TaN (P-62m), F migration by the interstitial mechanism, on the way F takes a site of N and pushes that atom out, in the fastest direction, nearly isotropic, under 1 bar each of HF and H2, as if the solution stayed dilute and no compound formed | r²SCAN + harmonic transition-state theory (remark: not checked against measurements; a lower path may have been missed) | log10 of the permeability in atoms/(m s) (100 °C) -65.3 | log10 of the permeability in atoms/(m s) (400 °C) -28.2 | log10 of the permeability in atoms/(m s) (800 °C) -11.0